Q: What does MS0 give for Nb3TaC3 (Cmcm, orthorhombic) (remark: doubtful: it includes the strain energy of another functional's geometry)?
A: The ΔH_f is -0.48 eV/atom.

Task: estimate the MACE-MPA-0 (machine-learned potential) result for RuRh7Pt4 (P-3m1, trigonal).
Answer: ΔH_f -0.01 eV/atom